Calculated properties

Calculations on cubic Cu₆CdGeS₈ in F-43m with DFT-HSE06 yield a net moment of 0.00 μB/atom. Calculations on hollandite TiO2 in I4/m with DFT-HSE06 yield a net moment of 0.00 μB/atom. With DFT-r2SCAN, we obtain for orthorhombic Y₂CoGe₄ in Amm2 a net moment of 0.00 μB/atom. Calculations on tetragonal CuInGeS₄ in I-4 with DFT-r2SCAN yield a net moment of 0.00 μB/atom.